DFT results

| Formula | Symmetry | System | Functional | Remark | Result |
|---|---|---|---|---|---|
| N at the Σ3 (111)[1-10] symmetric tilt grain boundary in bcc Mo | - | solute in interstitial positions, 2.91 per nm² of boundary area | r²SCAN + Landauer transport | this method missed its lab check on pure metals' clean boundaries | segregation-induced change in GB specific resistance 0.016 fΩ m²; specific resistance 0.800 fΩ m²; mean electron reflection probability 49.2 %; G/A (Landauer) 0.6149 ×10¹⁵ S/m² |
| β-Si3N4 | P63/m | interstitial Ti, charge 0, spin 1, about Ci symmetry, nucleus: Si with 4 N at 1.73 to 1.74 Å, 3.47 Å from the atom with the most spin, mean of 2 alike, the higher in isotropic coupling's size of 2 such | HSE | this charge is never the stable one; the isotropic part lacks core polarization | ²⁹Si principal hyperfine coupling constant (smallest in magnitude) -11.5 MHz; intermediate-magnitude principal value of the ²⁹Si hyperfine tensor -12.2 MHz; ²⁹Si A-tensor eigenvalue of greatest magnitude -13.2 MHz |
| non-crystalline HfO2 layer over a non-crystalline InGa3Zn2O8 underlayer | - | model's 2 O atoms bonded to two Zn, one Hf and one In in the amorphous InGa3Zn2O8 in a stack | PBEsol on HSE06 geometries | atoms' shifts narrowly missed their lab check; one small model of the interface | mean initial-state O 1s BE shift vs. the mean line inside the a-InGa3Zn2O8 -0.59 eV; minimum initial-state O 1s core-level shift relative to the mean line inside the amorphous InGa3Zn2O8 -0.77 eV; maximum initial-state O 1s core-level shift relative to the mean line inside the amorphous InGa3Zn2O8 -0.42 eV |
| the gas-phase abstraction Cu(dmap)2 + H → Cu(CH3N(CH3)CHCH(CH3)O)(dmap) + H2 | - | dmap: 1-dimethylamino-2-propoxide | ωB97X-D3(BJ) | - | bond length r(C–H) (reactant 1, reacting bond) 1.10 Å; Mayer bond order of the reacting C-H bond in the first reactant 0.90; net charge on the Cu atom in reactant 1 by Hirshfeld partitioning 0.57 e; reaction-centre C charge in the first reactant by Hirshfeld partitioning -0.04 e |
| bare Co(0001) | - | F atom (bonded to 3 Co of the surface; one of 3 alike) of reacted ClF3 (split into Cl (on Co) and 3 × F (on Co)), coverage 1.19 per nm² | r²SCAN on r²SCAN+rVV10 geometries | other products may be lower | Bader charge on F in the ground state -0.69 e; final-state Bader charge of F, including the core-hole charge -0.05 e; gain in QTAIM electron population of the adsorbate due to the core hole (exaggerates the charge transfer) 0.41 |
| monoclinic (P21/c) ZrO2 with Al on 3.12% of the cation sites, Gd on 3.12% of the cation sites and compensating vacancies on 1.56% of the O sites | - | stress-free, one quasi-random Zr30AlGdO63 cell | r²SCAN+rVV10 | not checked against measurements | one third of the trace of the optical dielectric tensor 4.81 |
| cubic boron monoarsenide | F-43m | W_B defect | r²SCAN with HSE06 band edges | such peaks were too low in GaN | vertical emission energy for radiative hole capture by the -1 state 1.07 eV |
| a-HfO2 (6.7 OH/nm²) | - | bis(cyclopentadienyl)dimethylhafnium adsorbed on a full inhibitor layer of trimethoxy(propyl)silane (bound by Si(nPr)(OMe)3 + H* → SiC5H13O2* + CH4O; 2.5 per nm²), 1.19 nm² surface unit cell | transition-state theory on ωB97M-V//r²SCAN+rVV10 | not checked against measurements; one patch of a glass that a learned potential made; with estimated vibrations | Arrhenius parameter E_a of molecular desorption at 250 °C 0.68 eV; log10 of the first-order rate constant for molecular desorption in s⁻¹ at 150 °C 9.7; log10 of the first-order rate constant for molecular desorption in s⁻¹ at 250 °C 11.3; log10 of the first-order rate constant for molecular desorption in s⁻¹ at 350 °C 12.3 |